Computed values

| Crystal | Symmetry | System | Theory | Remark | Result |
|---|---|---|---|---|---|
| rutile SnO2 | P42/mnm | Ir on Sn's site, charge +2, spin 1/2, about D2h symmetry, nucleus: O with 3 Sn at 2.05 to 2.08 Å, 3.8 Å from the atom with the most spin, mean of 4 alike | DD-PBE0 on HSE06 geometries | - | ¹⁷O Fermi contact term -2.74 MHz; uniaxial hyperfine constant b of the oxygen-17 nucleus (A∥ = a + 2b) -1.22 MHz; nuclear quadrupole coupling constant of ¹⁷O 6.71 MHz; Voronoi spin population of the atom 0.006 electrons |
| HfZrO4 | Pc | Ta on Hf's site next to interstitial O, polar orthorhombic phase, Hf and Zr in alternate (001) planes, charge -2, spin 1/2, about C1 symmetry, nucleus: O with 1 Ta at 2.12 Å, 2 Zr at 2.17 to 2.21 Å and 1 Hf at 2.27 Å, 2.12 Å from the atom with the most spin | PBEsol on HSE06 geometries | - | ¹⁷O Fermi contact term 0.91 MHz; uniaxial hyperfine constant b of the oxygen-17 nucleus (A∥ = a + 2b) -3.03 MHz; nuclear quadrupole coupling constant of ¹⁷O 1.32 MHz; Voronoi spin population of the atom 0.032 electrons |
| monoclinic zirconia | P21/c | Ti-for-Zr substitution complexed with the O self-interstitial (Ti_Zr–O_i), charge +1, spin 1/2, about C1 symmetry, nucleus: O with 3 Zr at 2.06 to 2.14 Å and 1 O at 2.27 Å, 2.27 Å from the atom with the most spin | DD-PBE0 on HSE06 geometries | - | ¹⁷O Fermi contact term -21.4 MHz; uniaxial hyperfine constant b of the oxygen-17 nucleus (A∥ = a + 2b) -22.2 MHz; nuclear quadrupole coupling constant of ¹⁷O -1.26 MHz; Voronoi spin population of the atom 0.130 electrons |
| alpha-alumina | R-3c | Cl-for-O substitution complexed with a La-for-Al substitution (Cl_O–La_Al), charge 0, spin 1/2, about C1 symmetry, nucleus: O with 4 Al at 1.86 to 2.09 Å and 1 La at 2.81 Å, 2.81 Å from the atom with the most spin | PBEsol on HSE06 geometries | this charge is never the stable one | ¹⁷O Fermi contact term -67.9 MHz; uniaxial hyperfine constant b of the oxygen-17 nucleus (A∥ = a + 2b) -2.12 MHz; nuclear quadrupole coupling constant of ¹⁷O 1.20 MHz; Voronoi spin population of the atom 0.033 electrons |
| zircon-type hafnium silicate | - | Co-for-Hf substitution (Co_Hf), charge -2, spin 3/2, about Cs symmetry, nucleus: O with 1 Si at 1.61 Å, 1 Co at 2.15 Å and 1 Hf at 2.16 Å, 2.15 Å from the atom with the most spin, mean of 2 alike | DD-PBE0 on HSE06 geometries | - | ¹⁷O Fermi contact term -12.6 MHz; uniaxial hyperfine constant b of the oxygen-17 nucleus (A∥ = a + 2b) -1.80 MHz; Voronoi spin population of the atom 0.024 electrons |
| monoclinic hafnium oxide | P21/c | Mg-for-Hf substitution complexed with a Sn-for-Hf substitution (Mg_Hf–Sn_Hf), charge -1, spin 1/2, about C1 symmetry, nucleus: O with 2 Hf at 1.98 to 2.01 Å and 1 Mg at 2.13 Å, 2.73 Å from the atom with the most spin | HSE06 | this charge is never the stable one | ¹⁷O Fermi contact term -5.05 MHz; uniaxial hyperfine constant b of the oxygen-17 nucleus (A∥ = a + 2b) -5.66 MHz; nuclear quadrupole coupling constant of ¹⁷O 1.23 MHz; electric field gradient asymmetry parameter 0.16; Voronoi spin population of the atom 0.030 electrons; s contribution to the site's PAW-sphere spin magnetisation 0.001 electrons |
| magnesium oxide (MgO) | - | F-for-O substitution complexed with a Ga-for-Mg substitution (F_O–Ga_Mg), charge +1, spin 1/2, about C4v symmetry, nucleus: O with 6 Mg at 2.07 to 2.14 Å, 3.67 Å from the atom with the most spin, mean of 4 alike | PBEsol on HSE06 geometries | this charge is never the stable one | ¹⁷O Fermi contact term -6.96 MHz; uniaxial hyperfine constant b of the oxygen-17 nucleus (A∥ = a + 2b) -0.46 MHz; nuclear quadrupole coupling constant of ¹⁷O -0.33 MHz; Voronoi spin population of the atom 0.003 electrons |
| beta-Ga2O3 | C2/m | Fe on Ga's site next to Ge on Ga's site, charge +1, spin 5/2, on the Ga site with 4 O at a mean 1.84 Å and the Ga site with 6 O at a mean 2.00 Å, about C1 symmetry, nucleus: O with 2 Ga at 1.84 to 1.95 Å and 1 Fe at 1.93 Å, 1.93 Å from the atom with the most spin | r²SCAN on HSE06 geometries | in a test radical the isotropic part was over 25% off the all-electron value | ¹⁷O Fermi contact term -16.4 MHz; uniaxial hyperfine constant b of the oxygen-17 nucleus (A∥ = a + 2b) -2.71 MHz |
| zinc oxide (ZnO) | - | Mg-for-Zn substitution complexed with a Sn-for-Zn substitution (Mg_Zn–Sn_Zn), charge +1, spin 1/2, about Cs symmetry, nucleus: O with 1 Sn at 2.02 Å and 3 Zn at 2.04 to 2.05 Å, 2.02 Å from the atom with the most spin, mean of 2 alike | DD-PBE0 on HSE06 geometries | probably depends on the cell's size | ¹⁷O Fermi contact term -138 MHz; uniaxial hyperfine constant b of the oxygen-17 nucleus (A∥ = a + 2b) -10.5 MHz; nuclear quadrupole coupling constant of ¹⁷O -2.65 MHz; Voronoi spin population of the atom 0.080 electrons |
| zircon (ZrSiO4) | - | P-for-Si substitution (P_Si), charge 0, spin 1/2, about Cs symmetry, nucleus: O with 1 Si at 1.61 Å and 2 Zr at 2.19 to 2.21 Å, 2.21 Å from the atom with the most spin, mean of 2 alike | r²SCAN on HSE06 geometries | this charge is never the stable one; in a test radical the isotropic part was over 25% off the all-electron value | ¹⁷O Fermi contact term 1.89 MHz; uniaxial hyperfine constant b of the oxygen-17 nucleus (A∥ = a + 2b) -1.07 MHz |
| tetragonal SrTiO3 | I4/mcm | Os on Ti's site, charge +3, spin 1/2, about C1 symmetry, nucleus: O with 2 Ti at 1.89 to 2.02 Å and 4 Sr at 2.74 to 2.78 Å, 4.35 Å from the atom with the most spin | r²SCAN on HSE06 geometries | some of the distortion may be the host's own; in a test radical the isotropic part was over 25% off the all-electron value | ¹⁷O Fermi contact term -1.74 MHz; uniaxial hyperfine constant b of the oxygen-17 nucleus (A∥ = a + 2b) -1.41 MHz |
| cubic Y2O3 | Ia-3 | Si on Y's site next to a vacancy of O, charge +2, spin 1/2, on the Y site with 6 O at a mean 2.28 Å, about C1 symmetry, nucleus: O with 4 Y at 2.20 to 2.36 Å, 6.06 Å from the atom with the most spin | r²SCAN on HSE06 geometries | in a test radical the isotropic part was over 25% off the all-electron value | ¹⁷O Fermi contact term -11.6 MHz; uniaxial hyperfine constant b of the oxygen-17 nucleus (A∥ = a + 2b) -1.50 MHz |